DFT results

Compound & Symmetry & Case & Theory & Remark & Defect formation energy at mid-gap [eV] \\
\hline
cadmium zinc oxide Cd$_2$ZnO$_3$ & No. 44 & Li$_{Zn}$ center, in the growth regime where the defect forms most readily & r2SCAN with HSE06 band edges & - & 1.51 \\
O3-RhNaO$_2$ & - & Na$_{i}$ center, in the growth regime where the defect forms most readily & r2SCAN with HSE06 band edges & further charges may be stable & 3.52 \\